[r²SCAN] Ba1 O6 Sb2 Sr1 [R3]: theoretical minimum vertical gap between the valence and conduction bands = 2.17 eV